| Compound | Symmetry | Case | Method | Calculated band gap [eV] | expt. |
|---|---|---|---|---|---|
| copper zinc oxide CuZnO2 | Cm | - | GGA-PBE | 0.00 | - |
| fluorite TiO2 | Fm-3m | - | vdW-DF-C09 | 1.15 | TiO2 (phase not stated): band gap 3.2 eV (bulk) |
| PtSn2SSe5 | - | sheet | DFT-LDA | 0.90 | - |
| MoGeSi | Cmcm | -2% biaxial strain in the (010) plane | GGA-PBE | 0.00 | - |
| α-Al2O3 | - | (0001) in-plane biaxial strain of -2.4% | GW (G0W0@PBE) | 9.06 | unstrained Al2O3 (α (sapphire), R-3c): band gap 8.8 eV |
| C14 Co2Ta | - | - | WC | 0.00 | - |
| zinc tin phosphide ZnSnP2 | Fdd2 | I-42d-type ordering | HSE06@PBE | 1.83 | ZnSnP2 (chalcopyrite, I-42d): band gap 1.45 eV (300 K, direct, undoped) |
| lanthanum platinum boride LaPt2B | P6222 | - | r2SCAN meta-GGA | 0.00 | - |